First-principles data

crystal  symmetry  case  functional  remark  result
PbMoO4  C2/c  neutral O vacancy, 24-atom cell  PBE  -  net spin moment of the cell 2 μB; largest spin moment on one atom 1.352 μB
SiGe  No. 12  (100)-oriented surface, d_slab = 11.9 Å, hydrogen termination  PBE0@PBE  -  ionization energy 5.13 eV
FeSb2  Pnnm  (010) surface, 16.1 Å film  PBEsol  doubtful  mean distance to the nearest neighbour 2.502 Å; distance between the film's outermost nuclei 14.83 Å; shortest distance between two atoms 2.426 Å
beta-TaNO  No. 14  (001)-oriented surface, 10.2 Å slab  PBE  -  electron affinity 5.05 eV
CsTlSnF6  P3m1  -  r2SCAN  -  mean electronic relative permittivity 2.229; long-wavelength refractive index (mean over directions) 1.493; birefringence (extraordinary less ordinary index) -0.061
WMoO6  No. 6  ultrathin sheet, 2 ML  rVV10  -  mean distance to the nearest neighbour 1.791 Å; height between the outermost atoms 13.57 Å; mean spacing of the layers 7.151 Å
ScBiSb2Se6  -  substitutional cadmium on the scandium site (Cd_Sc) in a sheet, 1 out of 4  r2SCAN  doubtful  work function 6.07 eV
HfSn3O8  Pmmm  neutral Sn vacancy (site 3 of 3), 24-atom cell  PBEsol  -  net spin moment of the cell 3.99 μB; largest spin moment on one atom 0.469 μB
SnPbSi3CGe4  No. 8  -  PBE  -  density of states within about 0.4 eV of the Fermi level 0.189 states/eV per atom
CdZn3SO3  No. 6  substitutional gallium on the cadmium site (Ga_Cd), (001) biaxial strain ε_∥ = +1.5% (ordered-cell indexing), 1 of 4 sublattice sites  r2SCAN+D4  doubtful: it includes the strain energy of another functional's geometry  substitution energy -0.50 eV
AgCuIn4  I422  (100) surface, 10.2 Å film  PBEsol  -  surface energy 0.71 J/m²
Sc3Hf2ZrFeTe2  No. 38  -  PBEsol  -  density of states within about 0.4 eV of the Fermi level 0.986 states/eV per atom; spin polarisation near the Fermi level -0.68 %